Simulation summary

| compound | symmetry | case | theory | remark | result | observed |
|---|---|---|---|---|---|---|
| Σ21 (111) twist grain boundary in diamond-cubic Ge | - | - | HSE | from thin grains and few k-points, so it can be tenths of an eV off | theoretical E_gap 0.67 eV; highest occupied level relative to the bulk valence band maximum -0.04 eV; lowest empty level relative to the bulk CBM -0.09 eV | - |
| InP | F-43m | in compression along [111], other stresses relaxed | r²SCAN | on a k-mesh that may miss the band edges | theoretical band gap at 22% compressive strain 0.00 eV; theoretical band gap at 23.1% compressive strain 0.00 eV; theoretical band gap at 24% compressive strain 0.00 eV; theoretical band gap at 26% compressive strain 0.00 eV | - |
| free-standing monolayer WSi2N4 | - | - | G0W0@r2SCAN | - | theoretical VBM–CBM gap 3.07 eV | - |
| AlN | P63mc | ordered alloy with As on 1 of 8 N sites, wurtzite structure, neutral Al8N7As cell of symmetry P3m1, in shear on (10-10) along [-12-10], other stresses relaxed | r²SCAN | on a coarse k-mesh that may miss the band edges | energy gap Eg at the strain where the r2SCAN stress is largest (top of the filled states to bottom of the empty states, vanishing if the solute adds free electrons or holes) 2.54 eV | - |
| (312) twin boundary in rutile SnO2 | - | - | r²SCAN | from thin grains and few k-points, so it can be tenths of an eV off; the two grains' band edges are offset, which narrows the gap; a lower structure may exist; may depend on the cell's size | theoretical E_gap 0.81 eV | - |
| TaLiO3 | R3c | LiNbO3-type structure, in uniaxial strain normal to (11-20), lateral lattice held | r²SCAN | on a coarse k-mesh that may miss the band edges | bandgap at the r2SCAN peak stress 4.13 eV | - |
| (-311) twin plane in monoclinic HfO2 | - | - | HSE | from thin grains and few k-points, so it can be tenths of an eV off; the two grains' band edges are offset, which narrows the gap | theoretical E_gap 5.28 eV; highest occupied level relative to the bulk valence band maximum 0.15 eV; lowest empty level relative to the bulk CBM -0.19 eV | - |
| GaAs | F-43m | ordered alloy with Be substituting for 1 of 8 Ga atoms, neutral Ga7BeAs8 cell of symmetry F-43m, in shear on (111) along [11-2], other stresses relaxed | HSE06 on r2SCAN geometries | on a coarse k-mesh that may miss the band edges | energy gap Eg at the strain where the r2SCAN stress is largest (top of the filled states to bottom of the empty states, vanishing if the solute adds free electrons or holes) 0.00 eV | - |
| Si | Fd-3m | ordered alloy with Ti substituting for 1 of 16 Si atoms, neutral Si15Ti cell of symmetry F-43m, in shear on (111) along [11-2], other stresses relaxed | r²SCAN | on a k-mesh that may miss the band edges | theoretical E_LUMO − E_HOMO (shear strain = 17.5%, zero if carrier-doped by the guest) 0.00 eV; theoretical E_LUMO − E_HOMO (shear strain = 19.2%, zero if carrier-doped by the guest) 0.00 eV; theoretical E_LUMO − E_HOMO (shear strain = 20.1%, zero if carrier-doped by the guest) 0.00 eV; theoretical E_LUMO − E_HOMO (shear strain = 20.6%, zero if carrier-doped by the guest) 0.00 eV | - |
| GaN | P6_3mc | wurtzite structure, in compression along [0001], other stresses relaxed | r²SCAN | on a k-mesh that may miss the band edges | theoretical band gap at 10% compressive strain 2.34 eV; theoretical band gap at 12% compressive strain 2.35 eV; theoretical band gap at 12.8% compressive strain 2.36 eV; theoretical band gap at 14% compressive strain 2.39 eV; theoretical band gap at 16% compressive strain 2.42 eV | - |
| (401) interface between twin-related β-Ga2O3 domains | - | - | HSE | from thin grains and few k-points, so it can be tenths of an eV off; the two grains' band edges are offset, which narrows the gap | theoretical E_gap 3.62 eV; highest occupied level relative to the bulk valence band maximum 0.22 eV; lowest empty level relative to the bulk CBM -0.25 eV | - |
| ZnSe | F-43m | - | r²SCAN | on a k-mesh that may miss the band edges | theoretical electronic band gap 1.85 eV | band gap 2.7 eV (p-type) |
| Σ3 ATGB with boundary planes (77-5) and (-1 -1 11) and tilt axis [1-10] in cubic rock-salt MgO | - | - | HSE | from thin grains and few k-points, so it can be tenths of an eV off; the two grains' band edges are offset, which narrows the gap; a lower structure may exist | theoretical E_gap 4.14 eV; highest occupied level relative to the bulk valence band maximum 0.37 eV; lowest empty level relative to the bulk CBM -1.43 eV | - |
| NbLiO3 | R3c | LiNbO3-type structure, in tension along [10-11], other stresses relaxed | r²SCAN | the structure may change to another form before the highest stress; past the first instability in r2SCAN; on a coarse k-mesh that may miss the band edges | bandgap at the r2SCAN peak stress 4.10 eV | - |
| free-standing monolayer 1T-ZrSe2 | - | - | G0W0@r2SCAN | - | theoretical VBM–CBM gap 1.74 eV | - |
| Si3N4 | P6_3/m | β-Si3N4-type structure, in uniaxial strain normal to (11-20), lateral lattice held | r²SCAN | on a k-mesh that may miss the band edges | theoretical energy gap Eg at tensile strain ε = 15% 2.72 eV; theoretical energy gap Eg at tensile strain ε = 18% 2.07 eV; theoretical energy gap Eg at tensile strain ε = 20% 1.76 eV; theoretical energy gap Eg at tensile strain ε = 21% 1.59 eV; theoretical energy gap Eg at tensile strain ε = 21.8% 1.50 eV; theoretical energy gap Eg at tensile strain ε = 22.5% 1.44 eV | - |
| TiBaO3 | P4mm | tetragonal perovskite structure, in shear on (001) along [010], other stresses relaxed | HSE06 on r2SCAN geometries | in r2SCAN the structure is unstable, or nearly so, even before it's strained; on a coarse k-mesh that may miss the band edges | bandgap at the r2SCAN peak stress 3.79 eV | - |
| SiC | F-43m | in tension along [110], other stresses relaxed | r²SCAN | on a k-mesh that may miss the band edges | theoretical energy gap Eg at tensile strain ε = 12.5% 0.39 eV; theoretical energy gap Eg at tensile strain ε = 15% 0.15 eV; theoretical energy gap Eg at tensile strain ε = 17.5% 0.00 eV; theoretical energy gap Eg at tensile strain ε = 20% 0.00 eV; theoretical energy gap Eg at tensile strain ε = 22.5% 0.00 eV; theoretical energy gap Eg at tensile strain ε = 25% 0.00 eV | - |
| free-standing monolayer antimonene (buckled honeycomb) | - | - | dielectric-dependent range-separated hybrid r2SCAN | - | theoretical VBM–CBM gap 2.53 eV | - |
| Σ29 (423)[11-2] symmetric tilt grain boundary in diamond-cubic C | - | - | HSE | from thin grains and few k-points, so it can be tenths of an eV off | theoretical E_gap 5.72 eV; highest occupied level relative to the bulk valence band maximum -0.21 eV; lowest empty level relative to the bulk CBM 0.16 eV | - |
| Al2O3 | R-3c | cleavage along the (01-12) plane, corundum-type structure, cut between atomic planes 1.35 Å apart, with O outermost on both sides | r²SCAN | on a k-mesh that may miss the band edges | theoretical band gap of the widely separated, unrelaxed cleaved halves 3.48 eV | - |
| free-standing monolayer MoS2 (2H) under 2% biaxial compression | - | - | HSE | - | theoretical VBM–CBM gap 2.50 eV | - |
| CaF2 | Fm-3m | fluorite-type structure, in shear on (111) along [11-2], other stresses relaxed | HSE06 on r2SCAN geometries | past the first instability in r2SCAN; on a coarse k-mesh that may miss the band edges | bandgap at the r2SCAN peak stress 8.48 eV | - |
| SiO2 | P3_121 | α-quartz structure, in tension along [10-10], other stresses relaxed | r²SCAN | on a k-mesh that may miss the band edges | theoretical energy gap Eg at tensile strain ε = 10% 6.20 eV; theoretical energy gap Eg at tensile strain ε = 12.5% 6.04 eV; theoretical energy gap Eg at tensile strain ε = 15% 5.84 eV; theoretical energy gap Eg at tensile strain ε = 17.5% 5.58 eV; theoretical energy gap Eg at tensile strain ε = 20% 5.28 eV; theoretical energy gap Eg at tensile strain ε = 22.5% 4.93 eV | - |